DFT results

At the r2SCAN+D3(BJ) level, a nanosheet of trigonal Ag$_{2}$HfCl$_{6}$ in P-31m (1L) shows an ionization energy of 7.08 eV. At the SCAN0 level, Sb$_{\mathrm{Bi}}$ in rhombohedral TlCu$_{2}$BiCl$_{6}$ in R-3 (1 of 4 replaced) shows a calculated widest gap near the Fermi level of 4.018 eV and a calculated gap between filled and empty levels of 4.018 eV. At the optB88-vdW level, orthorhombic Mg$_{2}$HgS$_{3}$ (010) in Fdd2 (12.1 Å slab) shows an electron affinity of 4.49 eV. At the DFT-LDA level, tetragonal MnCoCdSi (110) in P4mm (3.9 Å slab) shows a work function of 4.83 eV. According to AM05, Sn substituting for Si in W2Si in I4/mcm (1 in 8) (remark: doubtful: it includes the strain energy of another functional's geometry) has a substitution energy of 4.21 eV. According to PET-MAD-S 1.6+D3(BJ) (machine-learned potential), orthorhombic Ba$_{4}$TeSeH$_{4}$ in Cmmm has a shear modulus (Hill average) of 20.97 GPa, a Young's modulus (Hill average) of 52.19 GPa, a highest zone-centre vibration of the computed cell of 920.1 cm⁻¹, an energy of mixing from Ba2TeH2 and Ba2SeH2 in the I4/mmm structure of 11.03 meV/atom, a Poisson's ratio (Hill average) of 0.244 and a longitudinal speed of sound in a polycrystal of 3.514 km/s. According to MS-B86bl, tetragonal Mg$_{2}$TiIr$_{5}$B$_{2}$ in P4/mbm (remark: doubtful) has a density of states within about 0.4 eV of the Fermi level of 0.230 states/eV per atom. According to HSE, orthorhombic ordered Sc$_{0.6}$Ga$_{0.2}$Al$_{0.2}$N (010) in Imm2 (6.6 Å slab) has a calculated band gap of 2.01 eV. According to HSE, a neutral Pt vacancy (site 5 of 7) in Pt11Al5 in P2/m (32-atom cell) has a density of states within about 0.4 eV of the Fermi level of 0.287 states/eV per atom. At the HSE06+D3(BJ) level, Ta$_{\mathrm{Zr}}$ in 1T-ZrTe$_{2}$ (1 of 9 replaced) (remark: doubtful: it includes the strain energy of another functional's geometry) shows a substitution energy of 2.22 eV. According to r²SCAN, Sb$_{\mathrm{As}}$ (next to 1 Al, 1 Ga and 2 In) in monoclinic InGaAlAs$_{3}$ in C2 (1 of 18 replaced) has a substitution energy of 0.72 eV. At the DFT-LDA level, trigonal Pb$_{2}$GeBr$_{6}$ in P-31m (remark: doubtful: it includes the strain energy of another functional's geometry) shows an energy of formation of -1.03 eV/atom.